Computed values

We ran r²SCAN on a bcc Hg(310) slab and found that its E_surf is 0.23 J/m2. We ran r²SCAN on the (110) surface of TaBP2O9 (P2/c) and found that its E_surf is 0.74 J/m2. We ran r²SCAN on a V₂SiO₅(001) slab (Fddd) (remark: may be polar) and found that its E_surf is 2.21 J/m2. When the (110) surface of Pb4Sn2Sb2O13 (C2221) is calculated with r²SCAN, the E_surf is 1.06 J/m2. When the (001) surface of Cu2HgSiSe4 (I-42m) is calculated with r²SCAN (remark: may be polar), the E_surf is 1.00 J/m2. We ran r²SCAN on a Be₃V₂O₈(101̄0) slab (R3) and found that its E_surf is 0.91 J/m2. We ran r²SCAN on a Ca₄Ta₂O₉(0001) slab (P3̄c1) and found that its E_surf is 0.86 J/m2. We ran r²SCAN on a Lu₂ZrN₃(110) slab (I4/mmm) and found that its E_surf is 1.43 J/m2. When a BaHgGeTe₄(111) slab (Ama2) is calculated with r²SCAN, the E_surf is 0.31 J/m2. We ran r2SCAN+rVV10 on an Ag₃SnGe₃SiP₆(111) slab (I222) (remark: may be polar) and found that its E_surf is 1.03 J/m2. When a Si₁₆BC₁₄N(201̄) slab (P1) is calculated with r²SCAN (remark: may be polar), the E_surf is 3.68 J/m2. We ran r²SCAN on a Mg₂HfZr₃N₆(011̄2) slab (P3m1) and found that its E_surf is 1.94 J/m2. When an ErMg₂Hg₃(101̄3) slab (P3̄m1) is calculated with LDA, the E_surf is 0.96 J/m2. When the (131) surface of NdCrBeB3 (Cmmm) is calculated with r²SCAN, the E_surf is 1.98 J/m2. When the (001) surface of Hf2ZrMoO (P4/mmm) is calculated with GGA-PBEsol, the E_surf is 1.49 J/m2. When the (100) surface of LiRhGeO4 (Imma) is calculated with r²SCAN, the E_surf is 1.51 J/m2.